{"compound": "low-density non-crystalline InGaZnO4 (mass density 4.75 g/cm³)", "system": "O atom (bonded to 1 In, 1 Ga and 1 Zn; 3.52 Å from the defect) at interstitial H (charge +1; as a hydroxyl; nearest metals Ga at 2.5 Å, Ga at 2.5 Å, Zn at 2.6 Å, In at 2.9 Å and In at 3.2 Å)", "method": "LAK on r2SCAN geometries", "remark": "such values missed their lab check; a learned potential made the glass; the structure isn't a minimum in HSE06", "C_Q(¹⁷O) [MHz]": 4.77}